compound & symmetry & case & theory & remark & electron affinity [eV] \\
\hline
calcium lanthanum silver telluride (CaLaAgTe$_{3}$) & P2$_{1}$/m, no. 11 & (0 0 1) facet, 9.5-Å-thick slab & PBEsol & - & 4.04 \\
ScGaO3 & C2/c & (001) surface, 7.9 Å film & r²SCAN & - & 2.92 \\
Bi4Sb2SeTe8 & - & sheet & LDA & - & 4.73 \\
tetragonal scheelite BVO & I4$_{1}$/a, no. 88 & (1 0 1) facet, 9.3-Å-thick slab & HLE16 & - & 5.05 \\
francium thallium rhodium fluoride (Fr$_{2}$TlRhF$_{6}$) & Fm-3m, no. 225 & (1 1 0) facet, 9.8-Å-thick slab & PBEsol & - & 3.51 \\
zinc hafnium nitride (ZnHfN$_{2}$) & I-42d, no. 122 & (1 1 0) facet, 9.9-Å-thick slab & PBEsol & - & 2.70 \\
IrBiO4 & - & (001) film, about 7 Å thick (on the ordered crystal's own axes), with As for the outermost Bi & r²SCAN & - & 6.01 \\
LaLuO3 & P3m1 & (11-20) surface, 5.6 Å film & r²SCAN & - & 1.16 \\
Cd$_{3}$S$_{2}$Te & Imm2, no. 44 & (1 0 0) facet, 6.4-Å-thick slab & r²SCAN & - & 3.82 \\
PbSnSSe & Pm, no. 6 & atomically thin sheet, number of layers: 1 & HISS & doubtful & 3.98 \\
Ca$_{2}$AsH & P4/nmm, no. 129 & (0 0 1) facet, 8.1-Å-thick slab & HSE03 & - & 1.36 \\
potassium indium sulfide (KInS) & Cmcm, no. 63 & (0 0 1) facet, 6.0-Å-thick slab & HISS & - & 2.14 \\